According to DFT (r2SCAN), ordered BaS0.25Se0.75 (space group R-3m) has a hole effective mass mh* harmonically averaged over directions of 0.567 m₀, a G_Hill of 23.57 GPa, a Hill-averaged Young's modulus of 59.13 GPa, an elastic tensor component C11 of 69.72 GPa and an elastic tensor component C12 of 22.00 GPa.